Calculated properties

According to r²SCAN+U, MoRbF4 in P21/c, no. 14 has an occupation n_4p per Rb atom of 6.0, a normalized first moment of the occupied Rb 4p projected density of states about the VBM of -9.35 eV, an occupation n_4d per Mo atom of 3.8, a normalized first moment of the occupied Mo 4d projected density of states about the VBM of -2.48 eV, an occupation n_2p per F atom of 5.7 and a normalized first moment of the occupied F 2p projected density of states about the VBM of -4.23 eV. According to r2SCAN meta-GGA, Hf6VBi2 in P-62m has an occupation n_5d per Hf atom of 3.1, a DOS-weighted average of E − EF over occupied Hf 5d states of -1.91 eV, an occupation n_3d per V atom of 4.0, a DOS-weighted average of E − EF over occupied V 3d states of -1.63 eV, an occupation n_6s per Bi atom of 1.5 and a DOS-weighted average of E − EF over occupied Bi 6s states of -12.10 eV. At the r2SCAN meta-GGA level, Al3PtZr3Si2 in P-62m, no. 189 shows a real dielectric function ε1(633 nm) of 5.9 and an imaginary part of the relative permittivity at 633 nm of 25. According to r²SCAN+U shifted to the HSE06 gap, FeSb4O12 in P1 has a refractive index in the long-wavelength limit of 2.05, an ε∞ of 4.20, a n(589 nm) of 2.26, an optical anisotropy Δn in the long-wavelength limit of 0.084, a birefringence at 589 nm of 0.216 and an optical absorption edge at 1 μm⁻¹ (direct transitions only) of 2.22 eV. According to r2SCAN meta-GGA, Bi2FeNb4 in I4/mcm, no. 140 has an EFG tensor eigenvalue Vzz for Bi of -5.82 ×10²¹ V/m², a quadrupole asymmetry parameter for bismuth of 0.75, a magnitude of CQ(Bi) of 59.4 MHz and a maximum bismuth nuclear quadrupole resonance (NQR) frequency of 9.43 MHz. At the r2SCAN meta-GGA level, ZnRu3Zr4 in Pmmm, no. 47 shows a cell volume per atom of 17.6 Å³ per atom. At the r2SCAN meta-GGA level, ScHfN2 in P63/mmc shows an EFG tensor eigenvalue Vzz for Sc of -0.99 ×10²¹ V/m², a quadrupole asymmetry parameter for scandium of 0.00, a magnitude of CQ(Sc) of 5.28 MHz, a maximum scandium nuclear quadrupole resonance (NQR) frequency of 1.13 MHz, an EFG tensor eigenvalue Vzz for Hf of 1.70 ×10²¹ V/m² and a quadrupole asymmetry parameter for hafnium of 0.00. According to r2SCAN meta-GGA, VPd3 in P63/mmc has a L* (CIELAB colour) of 83, an a* (CIELAB colour) of -2, a CIE b* of 2 and a metric chroma C*ab of 3. At the r²SCAN with spin–orbit coupling level, C16H15N2O3P in P-1 shows a r2SCAN band gap with spin-orbit coupling of 2.86 eV. According to r2SCAN meta-GGA, AlIrV2 in F-43m, no. 216 has a bare plasma frequency ωpl of 3.15 eV, a square root of the mean-square Fermi velocity of 3.03 ×10⁵ m/s, a ρ0λ product of 16.8 ×10⁻¹⁶ Ω m² and a charge-current spin polarization Pj of -97 %. According to r2SCAN meta-GGA, Ru5Hf2B2As in P4/mbm, no. 127 has a mean atoms-in-molecules (AIM) charge on Hf of 1.74 e, a mean atoms-in-molecules (AIM) charge on Ru of -0.51 e, a mean atoms-in-molecules (AIM) charge on B of -0.36 e and a mean atoms-in-molecules (AIM) charge on As of -0.21 e. According to r²SCAN+U shifted to the HSE06 gap, PbCoPuO6 in P-31c has a calculated offset of the absorption onset above the band gap of 0.08 eV, an optical absorption edge at 10 μm⁻¹ (direct transitions only) of 2.56 eV, an α at 589 nm (direct transitions only) of 0.00 per μm and a theoretical maximum power conversion efficiency of a 0.5 μm thick solar cell from direct absorption of 14.5 %.